formula	symmetry	case	method	result
ordered Mg0.5Zn0.5Se0.5Te0.5	Pmm2, orthorhombic	+0.5% biaxial strain in the (001) plane	DFT-PBEsol	largest Se–ligand distance in the first coordination shell 2.580 Å; ε_zz (z normal to the (001) plane) -0.630 %
ordered CdS0.5Se0.25Te0.25	Pmm2, orthorhombic	at 3 GPa	rev-vdW-DF2	largest Se–ligand distance in the first coordination shell 2.762 Å; relative volume change -7.367 %